Computed values

monoclinic ZrO₂, Ti_{Zr} defect, charge +2, spin 1, about C1 symmetry, nucleus: Ti with 7 O at 1.89 to 2.17 Å, part of the defect, 2.11 Å from the atom with the most spin | PBEsol on HSE06 geometries (remark: transition-metal guests' couplings missed their lab check; a lower, rearranged state exists; the orbital term is left out, and may be large) | dipolar hyperfine constant T for ⁴⁷Ti (A∥ = a_iso + 2T): -0.06 MHz
HfZrO₄ (hafnium zirconium oxide) (space group Pc, #7), Ti_{Hf} defect, polar orthorhombic phase, Hf and Zr in alternate (001) planes, charge +1, spin 1/2, about C1 symmetry, nucleus: Ti with 7 O at 1.89 to 2.30 Å, part of the defect, 2.14 Å from the atom with the most spin | DFT-HSE06 (remark: transition-metal guests' couplings missed their lab check; a lower, rearranged state exists; the orbital term is left out, and may be large) | dipolar hyperfine constant T for ⁴⁷Ti (A∥ = a_iso + 2T): -0.28 MHz
monoclinic HfO₂, Ti_{Hf}-V_{O} pair, charge -2, spin 1, on the O site with 4 Hf at a mean 2.20 Å, about C1 symmetry, nucleus: Ti with 6 O at 2.13 to 2.29 Å, part of the defect and with the most spin | PBEsol on HSE06 geometries (remark: transition-metal guests' couplings missed their lab check; the orbital term is left out, and may be large) | dipolar hyperfine constant T for ⁴⁷Ti (A∥ = a_iso + 2T): 2.65 MHz
sinoite (Si₂N₂O), Ti_{Si} defect, charge -2, spin 1, about C1 symmetry, nucleus: Ti with 1 O at 1.91 Å and 3 N at 2.05 to 2.08 Å, part of the defect and with the most spin | DD-PBE0 on HSE06 geometries (remark: transition-metal guests' couplings missed their lab check; this charge is never the stable one; the ground state is unsure; the orbital term is left out, and may be large) | dipolar hyperfine constant T for ⁴⁷Ti (A∥ = a_iso + 2T): 5.76 MHz
4H-SiC, Ti_{Si}-V_{C} pair, 4H polytype, charge +1, spin 1/2, on the hexagonal site of C and the quasi-cubic site of Si, about Cs symmetry, nucleus: Ti with 3 C at 2.00 to 2.13 Å, part of the defect and with the most spin | PBEsol on HSE06 geometries (remark: transition-metal guests' couplings missed their lab check; the orbital term is left out, and may be large) | dipolar hyperfine constant T for ⁴⁷Ti (A∥ = a_iso + 2T): 5.76 MHz
rutile TiO₂ (space group P4₂/mnm, #136), V_{O} defect, charge 0, spin 1, about C1 symmetry, nucleus: Ti with 6 O at 1.98 to 2.05 Å, 5.45 Å from the atom with the most spin | DFT-HSE06 (remark: hardly checked against measurements for such a metal; the orbital term is left out, and may be large) | dipolar hyperfine constant T for ⁴⁷Ti (A∥ = a_iso + 2T): 6.41 MHz
beta-Si₃N₄, Tiᵢ defect, charge +2, spin 1, about S6 symmetry, nucleus: Ti with 6 N at 2.39 Å, part of the defect and with the most spin | DFT-HSE06 (remark: transition-metal guests' couplings missed their lab check; the orbital term is left out, and may be large) | dipolar hyperfine constant T for ⁴⁷Ti (A∥ = a_iso + 2T): -0.32 MHz